DFT-r2SCAN run on ordered GaAs0.5Sb0.5 (space group P3m1), at 8 GPa (remark: doubtful: the gap is so narrow that the bands may be crossed or inverted) finished: calculated smallest direct gap = 0.024 eV [experiment: GaAs0.5Sb0.5 (alloy, F-43m) at ambient pressure: band gap 0.81 eV]
PET-MAD-S 1.6 (machine-learned potential) run on GaAsSSe3 (space group P1) finished: volume = 26.9 Å³ per atom
DFT-PBEsol run on ScNiCu (space group Imma) finished: longitudinal speed of sound in a polycrystal = 5.813 km/s, transverse speed of sound in a polycrystal = 3.107 km/s, elastic Debye temperature = 431.2 K
DFT-PBEsol run on delafossite ScCuO2 (space group R-3m) finished: lowest optical phonon at the zone centre (negative if imaginary) = 132.1 cm⁻¹, mean lattice thermal conductivity at 300 K = 17.32 W/(m K), lattice thermal conductivity across the c axis at 300 K = 15.65 W/(m K), lattice thermal conductivity along the c axis at 300 K = 20.64 W/(m K), mean lattice thermal conductivity at 300 K with a single isotope of each element = 17.57 W/(m K)